First-principles data

C1 Hf1 N4 Zr4(010) slab (Imm2, no. 44), 4.6 Å film by HSE06 hybrid DFT => work function 2.57 eV
RbBrF (I4/mmm) by DFT-LDA => shear modulus (Hill average) 11.57 GPa, Young's modulus (Hill average) 30.86 GPa, Poisson's ratio (Hill average) 0.334, longitudinal speed of sound in a polycrystal 3.323 km/s, transverse speed of sound in a polycrystal 1.659 km/s, elastic Debye temperature 191.3 K
TaWMo3S10 (tantalum tungsten molybdenum sulfide) (Cm, no. 8) by DFT-LDA => density of states within about 0.4 eV of the Fermi level 0.241 states/eV per atom
ordered Si0.5Ge0.5S2 (P21, no. 4) by r2SCAN+D3(BJ) => mean distance from Si to its 4 nearest neighbours 2.134 Å, mean distance from Ge to its 4 nearest neighbours 2.225 Å
Ni-Cu-In compound NiCu2In (P4/mmm, no. 123), Sn substitutional on In (SnIn), 1 in 8 by DFT-LDA (remark: doubtful: it includes the strain energy of another functional's geometry) => substitution energy -0.13 eV
Nb2Te (P4/nmm) by vdW-DF3-opt1 => density of states within about 0.2 eV of the Fermi level 0.781 states/eV per atom
TiS (titanium sulfide) (P-6m2, no. 187), Al substitutional on Ti (AlTi), 1 in 18 by r2SCAN meta-GGA => substitution energy 2.91 eV
Ti-Ta-Co-Al compound TiTaCo2Al4 (P4mm, no. 99), Hf substitutional on Ta (HfTa), 1 in 4 by r2SCAN meta-GGA => substitution energy -0.30 eV
LaAuOS (Cmme), neutral La-on-Au antisite, 32-atom cell by HSE06 hybrid DFT => theoretical widest gap near the Fermi level 0.893 eV, theoretical gap between filled and empty levels 0.893 eV
Ag2CdGeS4 (Pmn21), V substituting for Ag, 1 in 8 by r2SCAN meta-GGA => lattice constant a 7.809 Å, lattice constant b 7.068 Å, lattice constant c 6.652 Å, mean distance from the doped site to its 4 nearest neighbours 2.424 Å, change in volume per atom -0.195 %
Br1 Cl2 Cs1 Hg1 (P21/m, no. 11) by HSE06 hybrid DFT (remark: doubtful: it relaxed to a cell whose proportions differ from the given one's by over 8%) => theoretical band gap 3.99 eV
Cs2 Hg2 K1 Rb1 Te2 (P4222, no. 93) by MACE-MPA-0 (machine-learned potential) => volume 42.4 Å³ per atom
IrB (Cmcm), (100) surface, 8.1 Å film by DFT (PBEsol) => theoretical band gap 0.00 eV
Br2 Nb1 Se2 (C2/m, no. 12), Te substitutional on Se (TeSe) (site 1 of 2), 1 in 20 by DD-RSH-CAM => theoretical widest gap near the Fermi level 2.000 eV, theoretical gap between filled and empty levels 2.000 eV
CuF3 (Im-3), neutral F vacancy, 32-atom cell by HSEsol (remark: doubtful: the cells may be in different spin or electronic states, so their differences needn't come from the stated change) => density of states within about 0.4 eV of the Fermi level 0.239 states/eV per atom
wolframite-type MgMoO4, Hf substitutional on Mo (HfMo), 1 in 4 by DD-r2SCANH => theoretical gap between filled and empty levels 2.747 eV, net spin moment of the cell 2 μB, largest spin moment on one atom 0.824 μB